Calculated properties

formula; functional; remark; Ti-O distance in the transition state (breaking bond) [Å]; O-H distance in the transition state (forming bond) [Å]; magnitude of the transition state's imaginary frequency (rigid slab) [cm-1]; net Bader charge on the adsorbate in the transition state [e]; zero-point correction to the forward barrier [eV]
reaction Ti(CH3CH(CH3)O)4* + H* → Ti(CH3CH(CH3)O)3* + CH3CH(CH3)OH* on Si/Ti-terminated C54-TiSi2(131) (axes a < b < c); rev-vdW-DF2; "the saddle is only one stage's, and another may be higher; DFT didn't follow the whole path"; 2.37; 1.29; 1296; -0.28; -0.05